Al3Nb (space group I4/mmm), randomly placed Al vacancies, D022 structure, 6.2 per 100 lattice sites, or 8% of the Al sites by r2SCAN on PBEsol geometries → approximate relative contribution of aluminum to the PDOS at E_F 8 %, approximate relative contribution of niobium to the PDOS at E_F 92 %
TiSi (space group Pnma, orthorhombic), randomly distributed substitutional Si on Ti sites, concentration 24% on the titanium sublattice, 12.0 per 100 sites overall by r2SCAN on PBEsol geometries (remark: the lattice partly rebuilt itself on relaxing) → approximate relative contribution of titanium to the PDOS at E_F 84 %, approximate relative contribution of silicon to the PDOS at E_F 16 %
TiC (space group Fm-3m, cubic), randomly located carbon vacancy defects (V_C), concentration 6% on the carbon sublattice, 2.9 per 100 sites overall by r2SCAN on PBEsol geometries → approximate relative contribution of titanium to the PDOS at E_F 80 %, approximate relative contribution of carbon to the PDOS at E_F 20 %
TiAl (space group P4/mmm, tetragonal), randomly distributed substitutional Al on Ti sites, concentration 12% on the titanium sublattice, 5.9 per 100 sites overall by r2SCAN on PBEsol geometries → approximate relative contribution of titanium to the PDOS at E_F 97 %, approximate relative contribution of aluminum to the PDOS at E_F 3 %
Ru (space group P63/mmc, hexagonal), randomly distributed substitutional P on Ru sites, N_defects/N_sites = 3.1/100 by r2SCAN on PBEsol geometries → approximate relative contribution of ruthenium to the PDOS at E_F 100 %, approximate relative contribution of phosphorus to the PDOS at E_F 0.0 %
VSi2 (space group P6222, hexagonal), randomly distributed substitutional Si on V sites, concentration 17% on the vanadium sublattice, 5.8 per 100 sites overall by r2SCAN on PBEsol geometries → approximate relative contribution of vanadium to the PDOS at E_F 85 %, approximate relative contribution of silicon to the PDOS at E_F 15 %
RuAl (space group Pm-3m), randomly placed Mo atoms on Al sites, 2.8 per 100 lattice sites, or 6% of the Al sites by r2SCAN on PBEsol geometries → approximate relative contribution of ruthenium to the PDOS at E_F 99 %, approximate relative contribution of aluminum to the PDOS at E_F 0.0 %, approximate relative contribution of molybdenum to the PDOS at E_F 1 %
Rh (space group Fm-3m, cubic), randomly distributed O interstitials, N_defects/N_sites = 12.0/100 by r2SCAN on PBEsol geometries → approximate relative contribution of rhodium to the PDOS at E_F 99 %, approximate relative contribution of oxygen to the PDOS at E_F 1 %
Os2Al3 (space group I4/mmm, tetragonal), randomly distributed substitutional Al on Os sites, concentration 15% on the osmium sublattice, 6.0 per 100 sites overall by r2SCAN on PBEsol geometries → approximate relative contribution of aluminum to the PDOS at E_F 17 %, approximate relative contribution of osmium to the PDOS at E_F 83 %
TiSi2 (space group Fddd, orthorhombic), randomly distributed substitutional P on Si sites, concentration 4% on the silicon sublattice, 2.9 per 100 sites overall by r2SCAN on PBEsol geometries → approximate relative contribution of titanium to the PDOS at E_F 82 %, approximate relative contribution of silicon to the PDOS at E_F 17 %, approximate relative contribution of phosphorus to the PDOS at E_F 1 %
HfSi2 (space group Cmcm, orthorhombic), randomly distributed substitutional Hf on Si sites, concentration 9% on the silicon sublattice, 5.9 per 100 sites overall by r2SCAN on PBEsol geometries (remark: many defects may have changed form on relaxing; a cell changed shape, which a film might not allow) → approximate relative contribution of hafnium to the PDOS at E_F 77 %, approximate relative contribution of silicon to the PDOS at E_F 23 %
HfSi (space group Pnma), randomly placed Si atoms on Hf sites, 6.2 per 100 lattice sites, or 12% of the Hf sites by r2SCAN on PBEsol geometries (remark: many defects may have changed form on relaxing; not fully relaxed) → approximate relative contribution of hafnium to the PDOS at E_F 80 %, approximate relative contribution of silicon to the PDOS at E_F 20 %
RhAl (space group Pm-3m, cubic), anti-site disordering, long-range order parameter S = 0.91, with 1 fully ordered and 0 fully disordered by r2SCAN on PBEsol geometries → approximate relative contribution of rhodium to the PDOS at E_F 97 %, approximate relative contribution of aluminum to the PDOS at E_F 3 %
PdAl (space group P213), randomly placed Pd atoms on Al sites, 6.2 per 100 lattice sites, or 12% of the Al sites by r2SCAN on PBEsol geometries → approximate relative contribution of aluminum to the PDOS at E_F 12 %, approximate relative contribution of palladium to the PDOS at E_F 88 %
CuAl2 (space group I4/mcm, tetragonal), randomly distributed C interstitials, N_defects/N_sites = 2.9/100 by r2SCAN on PBEsol geometries → approximate relative contribution of copper to the PDOS at E_F 53 %, approximate relative contribution of aluminum to the PDOS at E_F 43 %, approximate relative contribution of carbon to the PDOS at E_F 4 %
Al3Ta (space group I4/mmm, tetragonal), randomly distributed substitutional Ta on Al sites, tetragonal D022, Al-site defect fraction 8%, equivalent to 6.2 in every 100 lattice sites by r2SCAN on PBEsol geometries → approximate relative contribution of tantalum to the PDOS at E_F 90 %, approximate relative contribution of aluminum to the PDOS at E_F 10 %